Relaxed structures from a DFT study of a Ge vacancy near the interface of SiO2 on Si0.5Ge0.5(001) strained to Si

They can include metastable forms and reference structures, such as a clean host or a free molecule. Learned potentials proposed many of the starting structures, and made any amorphous part.

A periodic cell (Ge43H6O69Si89, charge +2), relaxed in HSE06:
207
Lattice="10.8886 0 0 0 10.8886 0 0.5626 0.159 30.5215" pbc="T T T"
O 2.855 8.137 0.163
O 8.358 2.66 0.285
Si 4.383 4.145 0.63
Si 1.681 7.065 0.594
Si 3.923 9.301 0.636
Si 1.305 1.206 0.71
Si 9.125 9.094 0.747
Si 7.263 1.533 0.772
Si 9.433 3.771 0.85
Si 7.497 7.33 0.775
Si 2.792 5.384 1.878
Ge 5.612 8.208 1.946
Si 8.298 5.478 2.014
Ge 0.121 8.213 1.966
Si 2.788 10.844 2.016
Ge 5.695 2.785 2.057
Si 8.26 10.805 2.118
Ge 0.105 2.617 2.172
Ge 4.197 6.745 3.307
Ge 4.195 1.363 3.364
Si 1.531 4.062 3.395
Ge 9.702 6.774 3.436
Si 1.474 9.522 3.438
Ge 9.608 1.25 3.548
Si 7.005 4.142 3.479
Si 6.866 9.534 3.483
Si 2.865 8.146 4.741
Si 2.868 2.739 4.797
Ge 0.165 5.368 4.849
Ge 5.54 5.416 4.835
Si 8.291 8.178 4.792
Si 8.313 2.746 4.852
Ge 0.121 10.786 4.921
Ge 5.512 10.869 4.872
Ge 1.516 1.351 6.225
Ge 6.948 1.374 6.234
Si 4.182 4.059 6.232
Ge 1.56 6.787 6.213
Ge 6.963 6.81 6.22
Si 4.134 9.472 6.218
Si 9.66 4.046 6.256
Si 9.595 9.466 6.269
Ge 5.573 2.749 7.649
Si 2.856 5.384 7.642
Si 8.305 5.402 7.602
Ge 11.026 8.146 7.631
Ge 5.556 8.181 7.646
Si 2.804 10.803 7.611
Si 8.268 10.847 7.635
Ge 11.024 2.711 7.685
Ge 4.153 1.307 8.966
Si 6.997 4.083 9.02
Ge 9.648 6.753 9.03
Si 6.934 9.536 9.041
Ge 9.593 1.313 9.085
Si 1.548 4.046 9.056
Ge 4.183 6.758 9.073
Si 1.491 9.485 9.052
Si 2.913 2.695 10.433
Ge 11.037 5.354 10.446
Si 8.286 8.17 10.376
Ge 5.536 10.901 10.437
Si 8.235 2.737 10.484
Ge 5.603 5.334 10.476
Si 2.833 8.158 10.467
Ge 10.999 10.806 10.48
Ge 1.538 1.348 11.83
Ge 6.964 6.827 11.825
Si 4.167 9.542 11.825
Si 9.513 9.516 11.817
Ge 6.632 1.609 11.904
Si 4.412 3.802 11.868
Si 9.663 4.023 11.852
Ge 1.587 6.67 11.87
Si 8.319 5.404 13.177
Ge 10.905 8.065 13.19
Ge 5.571 8.239 13.195
Si 8.079 10.936 13.151
Ge 11.068 2.717 13.258
Si 3.061 5.23 13.266
Si 2.817 10.826 13.263
Ge 9.584 1.253 14.477
Ge 4.286 6.813 14.607
Si 1.411 9.397 14.558
Si 6.926 9.532 14.64
Si 1.605 4.042 14.651
Ge 9.595 6.737 14.831
Ge 3.986 1.165 14.997
Si 7.351 4.454 15.009
Si 10.924 10.735 15.848
Si 2.805 8.144 15.934
Si 8.449 2.663 16.007
Ge 11.167 5.373 16.095
Si 8.247 8.254 16.102
Ge 5.833 5.814 16.202
Ge 5.711 10.9 16.168
Si 3.002 3.011 16.258
O 1.067 0.912 16.548
Si 10.145 3.621 17.303
Si 3.953 9.632 17.294
Si 4.266 4.593 17.388
Si 1.854 6.585 17.408
Si 9.456 9.766 17.376
Si 7.351 1.207 17.474
O 2.321 2.624 17.737
Si 0.825 1.974 17.757
O 3.093 5.629 17.89
Ge 6.965 7.269 17.873
H 3.016 10.582 17.949
O 8.432 10.947 17.907
O 5.046 3.962 18.65
H 9.663 4.041 18.627
O 1.129 7.215 18.708
O 10.024 8.956 18.668
O 6.851 2.046 18.756
Si 5.31 8.639 18.911
O 11.233 1.159 19.054
Si 6.354 3.433 19.436
O 7.561 4.524 19.42
O 9.622 6.44 19.476
Si 10.67 7.69 19.463
Si 8.055 6.053 19.724
O 5.87 9.949 19.712
O 4.687 7.62 20.022
Si 10.965 1.253 20.657
O 5.882 3.135 20.921
O 11.082 8.187 20.93
O 9.379 1.213 21.019
O 0.728 2.644 21.108
Si 5.644 10.46 21.249
O 4.658 0.837 21.33
O 7.808 6.331 21.297
O 0.747 10.808 21.288
O 3.291 3.034 21.51
Si 4.558 7.712 21.653
Si 4.729 2.39 21.78
O 7.077 10.911 21.792
O 1.609 5.007 21.909
Si 10.966 9.47 21.918
O 3.047 7.304 22.024
Si 8.62 0.281 22.127
Si 1.805 3.39 22.054
O 4.961 9.232 22.055
O 9.384 9.745 22.133
O 5.547 6.697 22.403
Si 7.024 6.135 22.72
Si 2.341 6.102 22.851
O 6.98 4.581 23.173
O 5.215 2.562 23.305
O 0.798 9.172 23.313
O 1.519 2.83 23.532
O 8.717 0.979 23.563
O 3.489 5.28 23.635
O 1.341 6.708 23.95
O 7.678 6.997 23.912
Si 6.209 3.528 24.148
H 1.933 3.228 24.303
Si 0.659 8.068 24.485
O 10.009 7.751 24.749
Si 8.086 1.22 25.024
O 7.214 2.582 24.974
O 5.334 4.382 25.201
Si 3.91 5.131 25.18
Si 8.581 7.24 25.238
O 7.18 10.819 25.442
O 2.733 4.209 25.812
O 1.339 8.611 25.822
O 4.028 6.581 25.858
O 9.323 1.442 26.033
O 8.727 5.836 26.043
O 7.97 8.396 26.197
O 5.446 8.824 26.22
Si 6.878 9.568 26.437
H 2.795 10.612 26.356
O 0.765 2.675 26.668
Si 4.543 7.673 26.936
Si 2.136 9.446 26.953
Si 2.034 3.562 27.118
Si 10.16 2.236 27.154
O 9.372 3.618 27.495
Si 8.976 5.195 27.509
O 3.258 8.427 27.569
O 3.13 2.632 27.847
O 5.301 4.163 27.942
O 6.899 10.185 27.94
O 5.407 6.845 28.04
O 1.617 4.766 28.098
O 1.093 9.957 28.082
O 10.187 6.034 28.214
O 5.378 1.464 28.285
O 7.609 5.364 28.348
O 10.348 1.186 28.383
Si 4.573 2.838 28.534
Si 6.026 5.461 28.609
Si 6.15 0.239 29.014
Si 0.582 5.527 29.065
Si 11.007 10.762 29.083
O 9.899 9.74 29.699
O 1.412 6.706 29.799
O 5.096 10.22 29.849
H 7.766 7.238 29.871
O 7.237 0.913 29.995
O 4.407 3.149 30.119
O 10.905 4.476 30.145
H 2.478 2.235 30.233
O 5.758 5.388 30.217
O 0.917 0.32 30.414

A periodic cell (Ge43H6O69Si89), relaxed in HSE06:
207
Lattice="10.8886 0 0 0 10.8886 0 0.5626 0.159 30.5215" pbc="T T T"
O 2.86 8.142 0.157
O 8.359 2.661 0.279
Si 4.393 4.145 0.63
Si 1.688 7.068 0.602
Si 3.929 9.303 0.645
Si 1.314 1.211 0.716
Si 7.267 1.533 0.776
Si 7.502 7.332 0.784
Si 9.134 9.094 0.755
Si 9.43 3.772 0.862
Si 2.801 5.383 1.878
Si 8.299 5.479 2.025
Ge 0.129 8.213 1.974
Ge 5.616 8.209 1.957
Si 2.794 10.849 2.022
Ge 5.699 2.784 2.059
Si 8.264 10.807 2.121
Ge 0.102 2.614 2.179
Ge 4.2 6.744 3.318
Ge 4.201 1.369 3.375
Si 1.535 4.064 3.397
Ge 9.705 6.776 3.444
Si 1.479 9.527 3.447
Si 7.002 4.139 3.49
Si 6.872 9.54 3.491
Ge 9.607 1.248 3.561
Si 2.867 8.148 4.749
Si 2.872 2.748 4.806
Ge 5.541 5.416 4.85
Si 8.297 8.183 4.8
Si 8.311 2.745 4.864
Ge 0.173 5.375 4.852
Ge 0.126 10.788 4.932
Ge 5.521 10.876 4.883
Ge 1.52 1.36 6.232
Ge 1.559 6.796 6.227
Ge 6.966 6.817 6.225
Si 4.142 9.476 6.221
Ge 6.956 1.371 6.26
Si 9.664 4.05 6.255
Si 4.176 4.068 6.255
Si 9.603 9.464 6.285
Si 8.317 5.411 7.601
Si 2.804 10.803 7.609
Ge 11.026 2.723 7.687
Ge 5.574 2.753 7.663
Si 2.848 5.406 7.666
Ge 11.027 8.146 7.659
Ge 5.563 8.188 7.651
Si 8.286 10.838 7.66
Ge 4.148 1.299 8.967
Si 7.006 4.102 9.015
Ge 9.616 1.322 9.096
Si 1.525 4.067 9.076
Ge 9.649 6.748 9.06
Ge 4.184 6.787 9.088
Si 1.498 9.496 9.072
Si 6.952 9.516 9.063
Si 2.901 2.706 10.413
Si 8.284 8.139 10.43
Ge 5.55 10.89 10.422
Si 8.253 2.749 10.468
Ge 11.008 5.35 10.508
Ge 5.611 5.367 10.46
Si 2.85 8.194 10.501
Ge 11.026 10.829 10.509
Ge 6.586 1.678 11.846
Si 4.472 3.761 11.807
Si 9.521 9.531 11.828
Ge 1.588 1.361 11.867
Si 9.594 4.03 11.924
Ge 1.602 6.683 11.885
Ge 6.984 6.758 11.898
Si 4.182 9.597 11.869
Si 8.045 0.071 13.137
Ge 10.948 8.114 13.23
Ge 5.575 8.232 13.206
Si 3.025 0.152 13.349
Ge 11.055 2.706 13.272
Si 3.099 5.197 13.251
Si 8.15 5.238 13.358
Ge 9.56 1.231 14.491
Si 1.529 9.508 14.524
Ge 4.293 6.79 14.623
Si 1.613 4.039 14.652
Ge 9.553 6.712 14.74
Si 6.898 9.567 14.656
Si 6.724 3.877 14.85
Ge 4.518 1.735 14.887
Si 10.937 10.715 15.837
Si 2.815 8.157 15.925
Si 8.361 2.629 15.987
Ge 11.145 5.399 16.047
Si 8.254 8.251 16.064
Ge 5.824 5.697 16.173
Ge 5.67 10.93 16.196
Si 3.035 3.066 16.276
O 1.035 0.926 16.538
Si 10.078 3.637 17.212
Si 3.975 9.626 17.301
Si 4.21 4.668 17.43
Si 1.82 6.61 17.388
Si 9.453 9.743 17.362
Si 7.365 1.15 17.475
Si 0.789 2.018 17.705
O 2.297 2.631 17.726
Ge 6.958 7.206 17.791
O 3.046 5.695 17.972
H 3.021 10.54 17.985
O 8.458 10.915 17.958
H 9.642 4.072 18.55
O 6.822 2.025 18.742
O 5.006 3.988 18.681
O 1.095 7.235 18.696
O 9.987 8.942 18.684
Si 5.329 8.588 18.872
O 11.197 1.224 19.03
Si 6.327 3.416 19.405
O 7.545 4.494 19.433
O 9.609 6.413 19.495
Si 10.636 7.674 19.451
Si 8.026 6.038 19.676
O 5.908 9.884 19.716
O 4.735 7.572 20.024
Si 10.933 1.259 20.62
O 5.867 3.108 20.907
O 11.054 8.163 20.933
O 9.35 1.212 21.009
O 0.694 2.627 21.145
Si 5.643 10.427 21.223
O 0.713 10.8 21.236
O 4.649 0.802 21.305
O 7.767 6.327 21.264
O 3.273 2.992 21.527
Si 4.57 7.691 21.635
Si 4.724 2.355 21.753
O 7.053 10.906 21.815
O 1.604 4.988 21.9
Si 10.944 9.466 21.881
O 3.051 7.288 22.002
Si 8.601 0.276 22.11
Si 1.791 3.369 22.057
O 4.952 9.213 22.052
O 9.366 9.742 22.131
O 5.533 6.69 22.448
Si 7.021 6.122 22.692
Si 2.334 6.096 22.823
O 6.976 4.569 23.164
O 5.214 2.531 23.286
O 0.787 9.19 23.284
O 8.717 0.975 23.553
O 1.508 2.844 23.554
O 3.468 5.272 23.629
O 1.33 6.715 23.917
O 7.704 6.972 23.888
Si 6.199 3.509 24.12
H 1.939 3.257 24.306
Si 0.662 8.083 24.449
O 10.017 7.772 24.756
Si 8.087 1.219 25.009
O 7.204 2.573 24.966
O 5.319 4.356 25.179
Si 3.909 5.128 25.163
Si 8.589 7.234 25.216
O 7.191 10.815 25.443
O 2.727 4.228 25.822
O 4.048 6.578 25.841
O 1.364 8.624 25.779
O 9.325 1.451 26.019
O 8.749 5.834 26.03
O 7.958 8.378 26.181
O 5.442 8.832 26.223
Si 6.882 9.563 26.433
H 2.815 10.611 26.368
O 0.773 2.673 26.674
Si 4.546 7.667 26.927
Si 2.139 9.44 26.936
Si 10.164 2.234 27.147
Si 2.042 3.562 27.123
O 9.378 3.619 27.488
Si 8.991 5.198 27.498
O 3.251 8.41 27.554
O 3.15 2.629 27.831
O 5.325 4.156 27.93
O 6.908 10.177 27.938
O 5.41 6.839 28.029
O 1.628 4.751 28.12
O 1.081 9.945 28.054
O 10.207 6.032 28.201
O 5.389 1.457 28.277
O 7.621 5.375 28.332
O 10.347 1.176 28.368
Si 4.59 2.835 28.527
Si 6.039 5.458 28.602
Si 6.161 0.233 29.016
Si 0.589 5.526 29.075
Si 11.016 10.758 29.073
O 9.912 9.743 29.702
O 1.419 6.707 29.799
O 5.104 10.216 29.846
H 7.771 7.247 29.878
O 7.247 0.915 29.988
O 4.422 3.152 30.106
O 10.893 4.483 30.147
O 5.77 5.384 30.206
H 2.491 2.257 30.255
O 0.956 0.329 30.376

A periodic cell (Ge87H12O138Si178, charge +1, net moment 1 μB), relaxed in HSE06:
415
Lattice="10.8886 10.8886 0 -10.8886 10.8886 0 0.5626 0.159 30.5215" pbc="T T T"
O -8.021 8.145 0.155
O 2.859 8.154 0.154
O -2.526 2.67 0.28
O -2.51 13.547 0.273
Si 1.695 7.073 0.598
Si -6.948 9.304 0.637
Si 3.936 9.309 0.639
Si -6.489 15.037 0.631
Si 4.409 15.035 0.63
Si 1.701 17.955 0.599
Si -9.568 12.096 0.706
Si 1.33 12.094 0.712
Si -1.749 19.988 0.749
Si -3.375 7.33 0.782
Si -1.741 9.097 0.752
Si -3.599 12.414 0.77
Si 7.278 12.422 0.776
Si -1.434 14.656 0.848
Si -3.382 18.22 0.777
Si -1.449 3.777 0.857
Si 2.813 5.397 1.881
Ge -5.261 8.208 1.949
Ge 5.622 8.212 1.947
Si 2.822 16.278 1.88
Si -2.576 5.482 2.031
Ge 0.135 8.215 1.977
Si -8.08 10.854 2.013
Si 2.81 10.852 2.028
Ge -5.177 13.665 2.041
Si -2.571 16.369 2.009
Ge 0.133 19.104 1.963
Si -2.596 10.808 2.126
Si 8.282 10.814 2.123
Ge 5.707 13.667 2.064
Ge 0.117 2.62 2.167
Ge 0.125 13.504 2.171
Ge -6.672 6.751 3.318
Ge 4.208 6.761 3.319
Si 1.542 4.069 3.386
Si -9.4 9.528 3.428
Si 1.492 9.528 3.443
Ge -6.675 12.263 3.359
Ge 4.208 12.26 3.384
Si 1.553 14.95 3.389
Ge -1.173 17.669 3.435
Si -3.876 4.141 3.487
Ge -1.172 6.78 3.451
Si -4 9.535 3.481
Si 6.879 9.544 3.478
Si -3.873 15.027 3.462
Ge -1.252 12.145 3.56
Ge 9.623 12.154 3.558
Si -8.015 8.152 4.743
Si -2.584 8.181 4.811
Si 2.878 8.16 4.766
Si -8.005 13.64 4.789
Si -2.568 13.64 4.847
Si 2.878 13.636 4.817
Ge -5.325 16.31 4.824
Ge 0.19 16.266 4.836
Ge 5.562 16.313 4.85
Si -2.585 19.077 4.79
Si -2.567 2.755 4.872
Ge 0.185 5.375 4.855
Ge 0.151 10.795 4.935
Ge -5.352 10.883 4.857
Ge 5.535 10.877 4.882
Ge 0.14 21.682 4.914
Ge -3.905 6.809 6.246
Ge 1.575 6.79 6.228
Si -6.729 9.49 6.195
Si 4.155 9.494 6.239
Ge -9.349 12.25 6.21
Ge -3.922 12.263 6.236
Si -1.214 14.944 6.234
Si -6.69 14.963 6.222
Si 4.193 14.964 6.246
Ge -3.914 17.704 6.211
Ge 1.574 17.678 6.216
Si -1.213 4.06 6.269
Si -1.273 9.477 6.278
Ge 1.539 12.245 6.257
Ge 6.965 12.263 6.257
Si -1.28 20.367 6.266
Si -2.567 5.4 7.645
Ge -5.322 8.209 7.638
Ge 0.151 8.154 7.644
Ge 5.579 8.181 7.648
Si -8.062 10.814 7.588
Si -2.597 10.858 7.646
Ge -5.305 13.645 7.636
Si -2.562 16.3 7.583
Ge 0.143 19.039 7.625
Ge 0.172 2.721 7.672
Si 2.886 5.397 7.651
Si 2.844 10.831 7.659
Si 8.294 10.849 7.653
Ge 0.132 13.622 7.68
Ge 5.584 13.649 7.659
Si 2.87 16.294 7.658
Ge -6.724 12.2 8.949
Si -3.932 9.541 9.049
Ge 4.184 12.24 9.029
Si -3.876 14.986 8.994
Ge -1.239 17.646 9.026
Si 1.51 20.391 9.025
Si 1.577 4.055 9.06
Ge -1.22 6.767 9.06
Ge 4.206 6.771 9.087
Si 1.508 9.494 9.065
Si 6.95 9.53 9.053
Ge -1.287 12.229 9.094
Ge 9.634 12.231 9.071
Si 1.539 14.952 9.058
Si 6.991 14.967 9.058
Ge 4.204 17.689 9.067
Si -2.591 8.179 10.41
Ge -5.34 10.915 10.423
Si -7.949 13.582 10.43
Si -2.592 19.04 10.394
Ge 0.182 5.363 10.463
Si 2.86 8.175 10.479
Ge 0.129 10.837 10.48
Ge 5.563 10.882 10.454
Si 2.881 13.625 10.455
Si 8.305 13.634 10.482
Si -2.645 13.663 10.48
Ge -5.246 16.235 10.469
Ge 0.139 16.263 10.454
Ge 5.615 16.299 10.467
Si 2.838 19.081 10.451
Ge 0.141 21.705 10.458
Si 9.595 9.471 11.806
Si -6.708 9.561 11.818
Si -1.358 9.554 11.826
Ge -9.33 12.238 11.823
Si -6.383 14.636 11.847
Si -1.22 4.065 11.877
Ge 1.632 6.678 11.884
Ge -3.874 6.803 11.869
Si 4.169 9.566 11.856
Ge 1.559 12.232 11.858
Ge 6.92 12.281 11.887
Ge -4.303 12.574 11.875
Si -1.246 14.945 11.875
Si 4.224 14.957 11.857
Ge 1.537 17.65 11.858
Ge -3.887 17.681 11.861
Si -2.826 10.979 13.142
Ge 0.183 2.709 13.245
Ge 0.077 8.117 13.191
Ge -5.314 8.237 13.183
Ge 5.58 8.226 13.192
Si 8.234 10.79 13.176
Ge 0.055 18.994 13.208
Si 3.119 5.202 13.253
Si -2.534 5.413 13.287
Si -8.016 10.878 13.269
Si 2.871 10.881 13.325
Ge 0.168 13.612 13.254
Si -2.579 16.27 13.281
Si 2.917 16.285 13.261
Ge 5.556 13.681 13.37
Si 1.465 9.439 14.548
Ge 9.617 12.13 14.501
Ge -1.316 12.153 14.489
Si 1.619 4.038 14.623
Ge 4.296 6.802 14.62
Si -3.972 9.549 14.621
Si 1.594 14.941 14.647
Ge 4.271 17.733 14.62
Si 1.458 20.329 14.564
Ge -1.236 6.789 14.749
Si 6.914 9.525 14.656
Si 7.022 15.034 14.727
Ge 4.174 12.279 14.822
Ge -1.272 17.65 14.785
Si -3.832 15.089 14.865
Ge -6.843 12.139 14.981
Si 0.036 10.726 15.836
Si 2.812 8.139 15.941
Si 8.376 13.545 15.944
Si 0.064 21.625 15.87
Ge 0.279 5.382 16.042
Si -2.475 13.566 15.997
Si 2.817 19.063 15.962
Ge -5.063 5.715 16.116
Si 8.25 8.24 16.09
Si -2.624 8.255 16.059
Ge 0.259 16.269 16.077
Ge 5.852 5.768 16.181
Ge -5.191 10.886 16.176
Ge 5.629 10.875 16.165
Si 3.022 13.869 16.221
Si 2.993 3.039 16.262
O 1.039 11.816 16.529
O 1.105 0.888 16.594
Si -0.799 3.618 17.196
Si -6.913 9.631 17.34
Si 3.987 9.582 17.331
Si -0.773 14.522 17.28
Si 4.258 4.626 17.386
Si 1.841 6.573 17.382
Si -1.445 9.761 17.355
Si 9.444 9.757 17.362
Si 7.323 12.056 17.404
Si 4.236 15.487 17.351
Si 1.839 17.472 17.388
Si -3.53 12.085 17.452
Si 0.795 2.013 17.726
O 2.284 2.679 17.739
Si 0.815 12.889 17.722
O 2.319 13.508 17.71
Ge -3.936 7.192 17.766
Ge 6.968 7.233 17.843
O 3.077 5.639 17.919
O -2.456 10.938 17.917
O 8.427 10.939 17.894
O 3.073 16.523 17.893
H 3.04 10.537 17.969
H -7.822 10.588 18.026
H -1.228 4.058 18.535
O -5.858 14.852 18.649
H -1.22 14.93 18.621
O 5.026 14.865 18.628
O 1.108 7.207 18.683
O -0.886 8.95 18.66
O -4.055 12.916 18.744
O 6.821 12.914 18.693
O 1.116 18.102 18.697
O -0.882 19.843 18.673
Si -5.529 8.585 18.883
Si 5.324 8.583 18.918
O 0.341 12.079 19.037
O 0.309 1.234 19.05
O -3.333 4.488 19.403
Si -0.239 7.674 19.429
Si -4.546 14.309 19.41
Si 6.336 14.298 19.375
O -3.331 15.388 19.43
Si -0.232 18.57 19.445
O -1.28 6.422 19.46
O -1.27 17.315 19.493
Si -2.857 6.031 19.655
O -4.947 9.882 19.714
O 5.9 9.889 19.74
Si -2.847 16.93 19.694
O -6.133 7.57 20.023
O 4.752 7.556 20.065
Si 0.044 1.268 20.643
Si 0.072 12.136 20.629
O 0.181 8.162 20.907
O -5.021 14.015 20.905
O 5.875 13.989 20.873
O 0.191 19.063 20.919
O -1.512 12.09 21.01
O 9.348 12.103 21.018
O 0.717 13.514 21.133
O 0.694 2.636 21.162
O -3.116 6.324 21.239
Si -5.221 10.429 21.223
Si 5.641 10.433 21.248
O -10.171 10.809 21.249
O 0.739 10.792 21.25
O -6.212 11.696 21.29
O 4.647 11.696 21.317
O -3.108 17.211 21.278
O -7.611 13.869 21.528
O 3.29 13.903 21.505
Si -6.302 7.692 21.638
Si 4.583 7.691 21.676
Si 4.734 13.255 21.742
O -3.811 10.903 21.815
O 7.054 10.913 21.832
Si -6.155 13.245 21.755
O 1.619 4.986 21.915
Si 0.076 9.451 21.878
O 1.612 15.881 21.906
Si 0.061 20.356 21.881
O 3.064 7.286 22.034
O -5.922 9.217 22.043
O 3.068 18.175 21.996
Si 1.802 3.367 22.072
O 4.954 9.219 22.079
O -1.502 9.729 22.125
O 9.367 9.731 22.11
Si -2.261 11.155 22.115
Si 8.606 11.158 22.119
Si 1.809 14.262 22.051
O -5.332 6.697 22.447
O 5.555 6.698 22.484
Si -3.844 6.123 22.679
Si -3.847 17.009 22.713
Si 2.35 6.087 22.847
Si 2.35 16.987 22.827
O -3.888 4.569 23.144
O -3.894 15.454 23.171
O 0.809 9.16 23.274
O -5.659 13.417 23.284
O 5.228 13.44 23.269
O 0.786 20.078 23.284
O 1.537 13.72 23.542
O 1.526 2.836 23.567
O 3.49 5.257 23.637
O -2.143 11.849 23.557
O 8.743 11.839 23.565
O 3.489 16.165 23.626
O 1.348 6.698 23.947
O -3.148 6.972 23.867
O 1.354 17.614 23.922
O -3.151 17.859 23.898
Si -4.672 14.39 24.124
Si 6.222 14.405 24.108
H 1.96 3.245 24.32
H 1.97 14.126 24.297
Si 0.683 8.075 24.46
Si 0.682 18.978 24.458
O -0.851 7.773 24.77
O -0.845 18.655 24.782
O 7.223 13.46 24.946
Si -2.782 12.096 25.011
Si 8.1 12.103 25.013
O -3.664 13.451 24.959
Si 3.929 5.116 25.174
Si -2.283 7.23 25.211
O -5.549 15.234 25.188
O 5.35 15.259 25.169
Si 3.93 16.013 25.161
Si -2.277 18.123 25.233
O -3.686 10.807 25.435
O 7.195 10.818 25.448
O 2.745 4.216 25.826
O 4.065 6.568 25.846
O 1.388 8.638 25.778
O 2.756 15.093 25.807
O 1.395 19.535 25.774
O 4.053 17.458 25.851
O -2.131 5.828 26.021
O -1.55 12.33 26.027
O 9.332 12.338 26.028
O -2.129 16.722 26.044
O -2.925 8.37 26.172
O 7.976 8.384 26.187
O -5.439 8.826 26.219
O 5.458 8.825 26.221
Si -3.998 9.557 26.427
Si 6.893 9.563 26.437
H -8.046 10.625 26.392
H 2.844 10.615 26.383
O 0.783 2.671 26.674
O 0.788 13.556 26.664
Si -6.333 7.665 26.931
Si 4.564 7.662 26.928
Si 2.164 9.443 26.942
Si -8.728 9.45 26.945
Si 2.053 3.556 27.127
Si -0.707 13.118 27.148
Si 2.057 14.447 27.112
Si -0.714 2.235 27.151
O -1.499 3.619 27.489
Si -1.886 5.199 27.492
O -1.49 14.503 27.491
Si -1.886 16.08 27.509
O -7.624 8.411 27.561
O 3.269 8.404 27.557
O -7.731 13.508 27.836
O 3.157 13.521 27.839
O -3.97 10.176 27.929
O 6.915 10.177 27.941
O -5.562 15.046 27.935
O 5.333 15.049 27.929
O -5.466 6.841 28.035
O 5.431 6.839 28.032
O 1.64 4.749 28.12
O 1.104 9.943 28.061
O 1.636 15.652 28.087
O 1.094 20.835 28.059
O -0.668 6.036 28.189
O -0.677 16.92 28.217
O -3.254 5.377 28.327
O -5.482 12.352 28.29
O 5.401 12.352 28.276
O -3.256 16.246 28.342
O -0.517 12.064 28.372
O 10.36 12.069 28.375
Si -6.293 13.724 28.533
Si 4.599 13.729 28.528
Si -4.839 16.343 28.606
Si 6.052 16.348 28.602
Si -4.711 11.119 29.013
Si 6.168 11.127 29.015
Si 0.599 5.529 29.068
Si 0.145 10.754 29.076
Si 11.023 10.757 29.075
Si 0.608 16.409 29.067
O -0.961 9.738 29.698
O 9.914 9.741 29.694
O 1.43 6.71 29.795
O -5.77 10.212 29.84
O 5.106 10.225 29.843
O 1.442 17.585 29.795
H -3.1 7.235 29.877
H -3.116 18.138 29.871
O -3.617 11.788 29.987
O 7.254 11.806 29.991
O 0.006 4.492 30.141
O -6.475 14.05 30.11
O 4.431 14.045 30.108
O 0.04 15.352 30.135
H 2.484 2.244 30.229
O 5.779 5.386 30.21
H 2.506 13.128 30.241
O 5.792 16.269 30.208
O -9.939 11.206 30.391
O 0.962 11.207 30.39
